With AM05, we obtain for monoclinic barium bismuth oxide in C2/m a formation energy from the elements of -1.85 eV/atom.

With PBE, we obtain for rhombohedral perovskite lanthanum aluminium oxide (under biaxial strain of -2% in the (0001) plane) an E(ε) − E(0) of 12.00 meV atom⁻¹ and a mean in-plane normal stress in the tension-positive convention of -8.841 GPa.